Computed values

compound, symmetry, case, theory, result
MoRu₃Si₂, P4/mmm, -, HSE06, DOS within ~0.2 eV of EF 0.276 states/eV per atom
TiTaSn, -, "(001) film, about 7 Å thick, with Pb for the outermost Sn", vdW-DF2, DOS within ~0.2 eV of EF 0.978 states/eV per atom
NbIr, -, "(101)-cut slab, about 9 Å thick, with vanadium in place of the outermost niobium", HISS, DOS within ~0.2 eV of EF 0.438 states/eV per atom; spin polarization near EF -2.16 %; maximum local spin moment 2.261 Bohr magnetons
TaMoN(110) surface, P4/nmm, film thickness 6.5 Å, HSE06, DOS within ~0.2 eV of EF 0.344 states/eV per atom